Calculated properties

Crystal  System  Method  Remark  Result
initially bare anatase TiO2(101), after replacing 2.6 O per nm² by S  reaction O(surface) + 1/2 S2(g) → S(surface) + 1/2 O2(g), 1.16 nm² cell  RPBE//r2SCAN+rVV10  not checked against measurements  avg. reaction energy, zero to current coverage 1.98 eV
m-HfO2(-111) with surface hydroxyls present as bridging OH (2.3 nm⁻²) and terminal OH (2.3 nm⁻²)  reaction SiMe3(NMe2) → SiMe3* + NMe2* (with further changes of bonds; SiMe3(NMe2) = (dimethylamino)trimethylsilane), 1.31 nm² cell, gas at 10 Pa  transition-state theory on HSE06-D3(BJ)//r2SCAN+rVV10  r2SCAN+rVV10 missed its lab check on sticking probabilities; a lower path may exist; with estimated vibrations  log k (base 10, k in s⁻¹) for the surface reaction from the adsorbed state at 250 °C 0.7
Si(100)-(2×1), with one H on each dimer atom  surface Si atom (bonded to 3 Si, and to B of the adsorbate; level with the adsorbate-free surface's top heavy atom) beside the adsorbed product of the step Si-H* + B2H6 → Si-B2H5* + H2, coverage 0.85 per nm²  HSE06 ΔSCF on r2SCAN+rVV10 geometries  its lab check passed, but had no case like this; the product may have lower forms  Si 2p3/2 core-level binding energy (CLBE, from the surface's pre-adsorption vacuum level, aligned to one measured peak) 103.95 eV; ΔBE(Si 2p3/2) vs. the substrate peak 0.03 eV
hydrogen interstitial near the interface of nitrided SiO2 on polar 4H-SiC surfaces  1.9 Å into the amorphous SiO2 from interface 1, the Si face, (0001), of 4H-SiC against nitrided SiO2, bonded to 1 N at charge +1, bonded to 1 Si at charge -1  HSE06  one site in one model  net spin moment, q = -1 0.00 μB; length of the shortest bond formed by the H atom, with Si, charge state -1 1.469 angstrom; atomic charge of H in the intrinsic atomic orbital basis, charge state -1 -0.22 e
Sc + Cu system (two neutral atoms in free space)  lowest electronic state found, relative to the separate atoms  scalar-relativistic r2SCAN  not checked against measurements  interaction energy at a separation of 0.2 Å 11228.0 eV; interaction energy at a separation of 0.25 Å 6840.0 eV; interaction energy at a separation of 0.3 Å 4391.7 eV; interaction energy at a separation of 0.35 Å 2972.8 eV; interaction energy at a separation of 0.4 Å 2107.7 eV; interaction energy at a separation of 0.45 Å 1538.6 eV
gas-phase dissociation PCl2(NEt2) → PCl(NEt2) + Cl  -  PBE0-D3(BJ)//ωB97X-D3(BJ)  not checked against measurements  BDE(0 K) 3.48 eV
Ru(0001), with a quarter layer of O in hcp hollows (2×2)  surface Ru atom (bonded to O and 9 Ru, and to Hf of the adsorbate; 1.2 Å below the adsorbate-free surface's top heavy atom; one of 2 alike) beside the adsorbed product of the step Hf(NMe2)4 → Hf(NMe2)3* + NMe2*, coverage 0.99 per nm²  RPBE ΔSCF on r2SCAN+rVV10 geometries  its lab check passed, but had no case like this; the product may have lower forms  ruthenium 3d5/2 electron binding energy below the Fermi level after calibration against a single experimental peak 279.91 eV; ΔBE(Ru 3d5/2) vs. the substrate peak -0.09 eV
the gas-phase dissociation ZnCpCl⁻ (rearranged) → ZnCl + Cp⁻  -  ωB97M-V//ωB97X-D3(BJ)  not checked against measurements  dissociation energy D_0 1.75 eV
gaseous Zn(SiMe3)2  name: bis(trimethylsilyl)zinc  binary-encounter-Bethe (BEB) theory on Hartree-Fock orbitals with an ωB97M-V threshold  not checked against measurements  total EI cross section (50 eV) 26.8 Å²; total EI cross section (70 eV) 27.8 Å²; total EI cross section (100 eV) 26.7 Å²; total EI cross section (200 eV) 20.8 Å²; total EI cross section (500 eV) 12.2 Å²; total EI cross section (1000 eV) 7.44 Å²
fluorine interstitial (F_i) in amorphous Ga-Zn oxide with Ga:Zn = 1:2  at a site where it rests at charge -1 as a fluoride ion, with F bonded to Ga at 1.95 Å, Zn at 2.32 Å, Zn at 2.35 Å, Fermi level at the conduction band minimum, against ½F2  HSE06 (relaxed in HSE06)  a learned potential made the glass; not checked against measurements; one site in one model  formation energy in charge state -1 -3.04 eV
SiHI on Si-terminated RhSi(011) (MnP prototype, axes b < a < c)  -  r2SCAN+rVV10//rev-vdW-DF2  the same calculation in rev-vdW-DF2 missed its lab check  formation energy E_f with respect to gaseous SiH4, HI and H2 -2.18 eV
wurtzite Zn0.67Mg0.33O with 8.33% Sr on the cation sublattice  stress-free, one quasi-random Zn28Mg16Sr4O48 cell, lowest unconstrained path found for polarization reversal in 48 formula units  r²SCAN  not checked against measurements  transition-state energy for polarization switching, relative to the initial polar state 45.0 meV per formula unit